DFT results

1. NdB6 (neodymium hexaboride) in #221: LDA lattice constant a 4.077 Å [experiment: a = 4.126 Å (CaB6 type, single crystal, X-ray diffraction)]
2. NaAl11O17 in P63/mmc: r2SCAN+rVV10 formation enthalpy -3.27 eV per atom
3. Cs2W3O9(TeO3) in #173: HSE06+D3 effective isotropic shear modulus μ 33.4 GPa, polycrystalline Young's modulus E 84.7 GPa, isotropic Poisson's ratio 0.269, single-crystal elastic constant C11 168 GPa, single-crystal elastic constant C12 68.2 GPa, single-crystal elastic constant C13 31.9 GPa
4. YVO4 (yttrium orthovanadate) in #141: B3LYP (remark: the highest of several in any direction) LO(Γ) frequency 966 cm-1